When non-crystalline Ta₃₆Al₂₄C₄₀ (melt-quenched) is calculated with GGA-PBEsol (remark: some light atoms bonded to each other; a learned potential made the glass), the shortest distance from Al to the nearest Al is 2.48 Å, the shortest distance from Al to the nearest Ta is 2.60 Å, the shortest distance from Al to the nearest C is 1.91 Å, the shortest distance from Ta to the nearest Ta is 2.67 Å, the shortest distance from Ta to the nearest C is 2.01 Å and the shortest distance from C to the nearest C is 1.37 Å.
When random substitution of silicon by aluminum in orthorhombic TiSi₂ (space group Fddd, No. 70) (2.9 per 100 lattice sites, or 4% of the Si sites) is calculated with GGA-PBEsol, the shortest distance from Al to the nearest Al is 2.61 Å, the shortest distance from Al to the nearest Ti is 2.59 Å, the shortest distance from Al to the nearest Si is 2.52 Å, the shortest distance from Ti to the nearest Ti is 3.07 Å, the shortest distance from Ti to the nearest Si is 2.49 Å and the shortest distance from Si to the nearest Si is 2.49 Å.
We ran GGA-PBEsol on random substitution of aluminum by scandium in cubic ScAl (space group Pm3̄m, No. 221) (6.1 per 100 lattice sites, or 12% of the Al sites, begun with parallel moments) (remark: relaxed without spin) and found that its shortest distance from Al to the nearest Al is 3.06 Å, its shortest distance from Al to the nearest Sc is 2.79 Å and its shortest distance from Sc to the nearest Sc is 2.88 Å.